Calculated properties

Compound & Symmetry & Case & Method & Result \\
\hline
LuY2Cu & P4/mmm & in the LaY2Cu lattice & GGA-PBEsol & basal-plane ρλ 10.98 10⁻¹⁶ Ω m²; ρ × λ parallel to the c axis 30.68 10⁻¹⁶ Ω m² \\
LaZnGa2 & R-3m & in the LaAuGa2 lattice & r²SCAN & basal-plane ρλ 21.09 10⁻¹⁶ Ω m²; ρ × λ parallel to the c axis 19.07 10⁻¹⁶ Ω m² \\
WAlC2 & P3m1 & - & r²SCAN & basal-plane ρλ 17.80 10⁻¹⁶ Ω m²; ρ × λ parallel to the c axis 12.82 10⁻¹⁶ Ω m² \\
MoSiSb & P4/nmm & - & GGA-PBEsol & basal-plane ρλ 12.05 10⁻¹⁶ Ω m²; ρ × λ parallel to the c axis 20.55 10⁻¹⁶ Ω m²; Poisson's ratio νH in the Hill approximation 0.310 \\
CaPt2Zn3 & P6/mmm & - & GGA-PBEsol & basal-plane ρλ 16.09 10⁻¹⁶ Ω m²; ρ × λ parallel to the c axis 7.278 10⁻¹⁶ Ω m²; Poisson's ratio νH in the Hill approximation 0.318; polycrystalline P-wave velocity 4.223 km/s; polycrystalline transverse sound velocity 2.183 km/s; Debye temperature from elastic wave velocities 282.7 K \\
NbVN2 & P3m1 & in the NbAlN2 lattice & GGA-PBEsol & basal-plane ρλ 14.65 10⁻¹⁶ Ω m²; ρ × λ parallel to the c axis 10.47 10⁻¹⁶ Ω m² \\
Nb (niobium metal) & - & under biaxial strain of +2% in the (001) plane, other dimensions fixed & SG4 & basal-plane ρλ 4.020 10⁻¹⁶ Ω m²; ρ × λ parallel to the c axis 3.904 10⁻¹⁶ Ω m²; elastic strain energy 15.14 meV atom⁻¹; average in-plane normal stress (+ tensile, − compressive) 7.274 GPa \\
MgZr2Si & P4/mmm & in the MgZr2Ga lattice & r²SCAN & basal-plane ρλ 9.860 10⁻¹⁶ Ω m²; ρ × λ parallel to the c axis 11.27 10⁻¹⁶ Ω m² \\
TaRu2Cu & I-4m2 & - & r²SCAN & basal-plane ρλ 9.032 10⁻¹⁶ Ω m²; ρ × λ parallel to the c axis 11.19 10⁻¹⁶ Ω m² \\
RhAg & P-3m1 & in the RhPd lattice & r²SCAN & basal-plane ρλ 6.936 10⁻¹⁶ Ω m²; ρ × λ parallel to the c axis 11.34 10⁻¹⁶ Ω m² \\
SrPdSb & P-6m2 & - & GGA-PBEsol & basal-plane ρλ 13.91 10⁻¹⁶ Ω m²; ρ × λ parallel to the c axis 21.15 10⁻¹⁶ Ω m² \\
Ca2CuZn3 & R-3m & - & GGA-PBEsol & basal-plane ρλ 9.917 10⁻¹⁶ Ω m²; ρ × λ parallel to the c axis 13.26 10⁻¹⁶ Ω m²; Poisson's ratio νH in the Hill approximation 0.281; polycrystalline P-wave velocity 4.421 km/s; polycrystalline transverse sound velocity 2.441 km/s; Debye temperature from elastic wave velocities 306.5 K \\
BaRh3Al2 & P6/mmm & - & GGA-PBEsol & basal-plane ρλ 23.60 10⁻¹⁶ Ω m²; ρ × λ parallel to the c axis 7.273 10⁻¹⁶ Ω m²; Poisson's ratio νH in the Hill approximation 0.305; polycrystalline P-wave velocity 5.049 km/s; polycrystalline transverse sound velocity 2.674 km/s; Debye temperature from elastic wave velocities 340.3 K \\
MgLaAg2 & R-3m & - & r²SCAN & basal-plane ρλ 9.722 10⁻¹⁶ Ω m²; ρ × λ parallel to the c axis 18.96 10⁻¹⁶ Ω m² \\
TaPt2Ni & I4/mmm & - & SOGGA11 & basal-plane ρλ 15.54 10⁻¹⁶ Ω m²; ρ × λ parallel to the c axis 11.15 10⁻¹⁶ Ω m² \\
Ba2CaAu & P4/mmm & - & DFT-LDA & basal-plane ρλ 18.00 10⁻¹⁶ Ω m²; ρ × λ parallel to the c axis 26.02 10⁻¹⁶ Ω m² \\